Computed values

Compound  System  Method  Remark  Result
aqueous cleavage of the Si-O bond of Si(OH)3-OC2H5 (a cluster model of deposited SiO2) by F⁻  associative attack at 1 molar etchant, with 3 more water molecules included explicitly  r2SCAN-D4/SMD//B3LYP-D4  this method missed its lab check  Gibbs free energy of association of the separated reactants into the reactant complex at 25 °C 3.4 kJ/mol; Gibbs free energy of the first transition state (Si-F bond formation) relative to the separated reactants at 25 °C 34.3 kJ/mol; Gibbs free energy change for forming the intermediate adduct from the separated reactants at 25 °C 21.6 kJ/mol; ΔG$_{TS2}$ (Si-O breaking + 2 H transfers, T = 25 °C, relative to the free reactants) 62.4 kJ/mol; ΔG(separated reactants → product complex) at 25 °C 14.7 kJ/mol
H$_2$F$_3$⁻-mediated Si–N bond breaking in the Si(OH)$_3$-NHSiH$_3$ cluster model of silicon nitride in water  associative attack at 1 molar etchant, with 3 more water molecules included explicitly  ωB97M-V/SMD//B3LYP-D4  this method missed its lab check  Gibbs free energy of association of the separated reactants into the reactant complex at 25 °C 7.8 kJ/mol; Gibbs free energy of the first transition state (Si-F bond formation) relative to the separated reactants at 25 °C 50.9 kJ/mol; Gibbs free energy change for forming the intermediate adduct from the separated reactants at 25 °C -12.2 kJ/mol; Gibbs free energy change ΔG on going from the separated reactants to the second TS (Si–N scission) at 25 °C -8.4 kJ/mol; ΔG(separated reactants → product complex) at 25 °C -45.2 kJ/mol